With r²SCAN on r²SCAN+rVV10 geometries, we obtain for a free-standing (001) film of 6 cation layers cut from polar orthorhombic (Pca21) HfO2 (polar axis c, 1×2 cell, with 2 × (OH⁻ added on the positive face and H⁺ added on the negative face), doped with 1 Ta for Hf and 1 N for O per 52 Å² cell, dopants in the outermost cation layer at the polarization's negative face) (remark: not checked against measurements; includes a lasting rearrangement of the host; sensitive to the arrangement of H) a change on doping in the vacuum-level step (polarization's positive face minus polarization's negative face) of -1.51 eV.

With r²SCAN on r²SCAN+rVV10 geometries, we obtain for an unsupported (001) nanosheet comprising 6 cationic layers of orthorhombic Pca21-HfO<sub>2</sub> (c-axis polarization, 1×2 cell (52 Å²) containing 1 O vacancy and 2 Nd in place of Hf, the dopants in the outermost cation plane on the P+ side, with 2 OH⁻ adsorbed on P+ and 2 H⁺ on P−) (remark: not checked against measurements; sensitive to the arrangement of H) a change on doping in the vacuum-level step (polarization's positive face minus polarization's negative face) of -0.40 eV.

With r²SCAN+rVV10, we obtain for an unsupported (001) nanosheet comprising 6 cationic layers of orthorhombic Pca21-ZrO<sub>2</sub> (polar axis c, 1×2 cell, with 2 × (OH⁻ added on the positive face and H⁺ added on the negative face), doped with 1 Ti for Zr per 53 Å² cell, dopants in the middle layers) (remark: not checked against measurements; sensitive to the arrangement of H; its sign can depend on which middle layer the dopants took) a change on doping in the vacuum-level step (polarization's positive face minus polarization's negative face) of 0.04 eV.

With r²SCAN+rVV10, we obtain for an unsupported (001) nanosheet comprising 6 cationic layers of orthorhombic Pca21-HfO<sub>2</sub> (polar axis [001], (1×2) slab, 2 OH⁻/H⁺ adsorbed on the positive/negative faces and 1 Hf-site Zr per 52 Å² cell, dopants in the first cation layer of the positively polarized face) (remark: not checked against measurements; sensitive to the arrangement of H) a change on doping in the vacuum-level step (polarization's positive face minus polarization's negative face) of 0.02 eV.

Calculations on an unsupported (001) nanosheet comprising 6 cationic layers of orthorhombic Pca21-HfO<sub>2</sub> (polar axis along c, 1×2 supercell (52 Å²) with 2 OH⁻ adsorbed on the positive surface and 2 H⁺ on the negative surface, 2 Sm substituting for Hf and 1 oxygen vacancy, dopants in the outermost cation layer of the negative polar surface) with PBEsol on r²SCAN+rVV10 geometries (remark: not checked against measurements; sensitive to the arrangement of H) yield a change on doping in the vacuum-level step (polarization's positive face minus polarization's negative face) of 0.27 eV.

Calculations on a free-standing (001) film of 6 cation layers cut from polar orthorhombic (Pca21) HfO2 (polar axis c, 1×2 cell, with 2 × (OH⁻ added on the positive face and H⁺ added on the negative face), doped with 1 Ca for Hf and 1 O vacancy per 52 Å² cell, dopants in the middle layers) with PBEsol on r²SCAN+rVV10 geometries (remark: not checked against measurements; sensitive to the arrangement of H; its sign can depend on which middle layer the dopants took) yield a change on doping in the vacuum-level step (polarization's positive face minus polarization's negative face) of -1.34 eV.

Calculations on an unsupported (001) nanosheet comprising 6 cationic layers of orthorhombic Pca21-HfO<sub>2</sub> (c-axis polarization, 1×2 cell (52 Å²) containing 1 O vacancy and 1 Ba in place of Hf, the dopants in the outermost cation plane on the P+ side, with 2 OH⁻ adsorbed on P+ and 2 H⁺ on P−) with LDA on r²SCAN+rVV10 geometries (remark: not checked against measurements; sensitive to the arrangement of H) yield a change on doping in the vacuum-level step (polarization's positive face minus polarization's negative face) of 0.17 eV.

With PBEsol on r²SCAN+rVV10 geometries, we obtain for an unsupported (001) nanosheet comprising 6 cationic layers of orthorhombic Pca21-ZrO<sub>2</sub> (Ge-doped in the outermost cation plane of the negative polar face, 1 Zr replaced per 1×2 cell of 53 Å², 2 H⁺ per cell added to that face and 2 OH⁻ to the positive face, polar axis c) (remark: not checked against measurements; sensitive to the arrangement of H) a change on doping in the vacuum-level step (polarization's positive face minus polarization's negative face) of -0.96 eV.

With r²SCAN+rVV10, we obtain for an unsupported (001) nanosheet comprising 6 cationic layers of orthorhombic Pca21-ZrO<sub>2</sub> (polar axis along c, 1×2 supercell (53 Å²) with 2 OH⁻ adsorbed on the positive surface and 2 H⁺ on the negative surface, 1 Sr substituting for Zr and 1 oxygen vacancy, dopants in the outermost cation layer of the negative polar surface) (remark: not checked against measurements; sensitive to the arrangement of H) a change on doping in the vacuum-level step (polarization's positive face minus polarization's negative face) of -0.76 eV.

Calculations on an unsupported (001) nanosheet comprising 6 cationic layers of orthorhombic Pca21-Hf<sub>0.5</sub>Zr<sub>0.5</sub>O<sub>2</sub> (polar axis c, Hf and Zr in alternate planes, 1×2 cell, with 2 × (OH⁻ added on the positive face and H⁺ added on the negative face), doped with 2 Gd for Hf and 1 O vacancy per 53 Å² cell, dopants in the outermost cation layer at the polarization's negative face) with r²SCAN+rVV10 (remark: not checked against measurements; sensitive to the arrangement of H) yield a change on doping in the vacuum-level step (polarization's positive face minus polarization's negative face) of -0.44 eV.

With PBEsol on r²SCAN+rVV10 geometries, we obtain for an unsupported (001) nanosheet comprising 6 cationic layers of orthorhombic Pca21-HfO<sub>2</sub> (polar axis along c, 1×2 supercell (52 Å²) with 2 OH⁻ adsorbed on the positive surface and 2 H⁺ on the negative surface, 2 Dy substituting for Hf and 1 oxygen vacancy, dopants in the outermost cation layer of the negative polar surface) (remark: not checked against measurements; sensitive to the arrangement of H) a change on doping in the vacuum-level step (polarization's positive face minus polarization's negative face) of -0.13 eV.

With r²SCAN on r²SCAN+rVV10 geometries, we obtain for an unsupported (001) nanosheet comprising 6 cationic layers of orthorhombic Pca21-HfO<sub>2</sub> (polar axis along c, 1×2 supercell (52 Å²) with 2 OH⁻ adsorbed on the positive surface and 2 H⁺ on the negative surface, 1 Be substituting for Hf and 1 oxygen vacancy, dopants in the outermost cation layer of the negative polar surface) (remark: not checked against measurements; includes a lasting rearrangement of the host; sensitive to the arrangement of H) a change on doping in the vacuum-level step (polarization's positive face minus polarization's negative face) of -0.37 eV.

With LDA on r²SCAN+rVV10 geometries, we obtain for an unsupported (001) nanosheet comprising 6 cationic layers of orthorhombic Pca21-ZrO<sub>2</sub> (polar axis c, 1×2 cell, with 2 × (OH⁻ added on the positive face and H⁺ added on the negative face), doped with 2 N for O and 1 O vacancy per 53 Å² cell, dopants in the middle layers) (remark: not checked against measurements; the doped film is only metastable; sensitive to the arrangement of H; its sign can depend on which middle layer the dopants took) a change on doping in the vacuum-level step (polarization's positive face minus polarization's negative face) of 0.14 eV.

Calculations on an unsupported (001) nanosheet comprising 6 cationic layers of orthorhombic Pca21-HfO<sub>2</sub> (polar axis along c, 1×2 supercell (52 Å²) with 2 OH⁻ adsorbed on the positive surface and 2 H⁺ on the negative surface, 2 Al substituting for Hf and 1 oxygen vacancy, dopants in the outermost cation layer of the negative polar surface) with r²SCAN+rVV10 (remark: not checked against measurements; sensitive to the arrangement of H) yield a change on doping in the vacuum-level step (polarization's positive face minus polarization's negative face) of -0.29 eV.

With r²SCAN on r²SCAN+rVV10 geometries, we obtain for an unsupported (001) nanosheet comprising 6 cationic layers of orthorhombic Pca21-Hf<sub>0.5</sub>Zr<sub>0.5</sub>O<sub>2</sub> (polar axis c, Hf and Zr in alternate planes, 1×2 cell, with 2 × (OH⁻ added on the positive face and H⁺ added on the negative face), doped with 1 Si for Hf per 53 Å² cell, dopants in the outermost cation layer at the polarization's negative face) (remark: not checked against measurements; includes a lasting rearrangement of the host; sensitive to the arrangement of H) a change on doping in the vacuum-level step (polarization's positive face minus polarization's negative face) of -1.35 eV.

With PBEsol on r²SCAN+rVV10 geometries, we obtain for an unsupported (001) nanosheet comprising 6 cationic layers of orthorhombic Pca21-Hf<sub>0.5</sub>Zr<sub>0.5</sub>O<sub>2</sub> (polar axis c, Hf and Zr in alternate planes, 1×2 cell, with 2 × (OH⁻ added on the positive face and H⁺ added on the negative face), doped with 2 Y for Hf and 1 O vacancy per 53 Å² cell, dopants in the outermost cation layer at the polarization's negative face) (remark: not checked against measurements; sensitive to the arrangement of H) a change on doping in the vacuum-level step (polarization's positive face minus polarization's negative face) of -0.75 eV.